Computed values

compound & symmetry & system & theory & remark & direction-averaged hole mass m_h (harmonic mean) [m_e] \\
\hline
LiSbO3 & R-3 & -1.5% biaxial strain in the (11-20) plane & PBE & doubtful & 3.956 \\